First-principles data

Within PBEsol on r2SCAN geometries, Li diffusion by exchange with a vacancy in Ti2AlC (P63/mmc, No. 194) (replacing aluminum, with an aluminum-site vacancy as its partner) (remark: the same calculation in r2SCAN missed its lab check; a structure wasn't relaxed in its final electronic state) is found to have an extrinsic diffusion activation energy (fixed vacancy concentration) of 0.79 eV.
Within optB86b-vdW on r2SCAN geometries, Ge migration by the vacancy mechanism in Ru2Al3 (I4/mmm) (starting from Ge on Ru's site and a vacancy of Ru, whose lowest pair has Ge moved to Al's site) (remark: the same calculation in r2SCAN missed its lab check; an upper bound) is found to have an extrinsic diffusion activation energy (fixed vacancy concentration) of 2.61 eV.
Pd diffusion by exchange with a vacancy in TiC (Fm-3m, No. 225) (replacing carbon, with a carbon-site vacancy as its partner) was studied in RPBE on r2SCAN geometries (remark: the same calculation in r2SCAN missed its lab check), where its extrinsic diffusion activation energy (fixed vacancy concentration) equals 2.35 eV.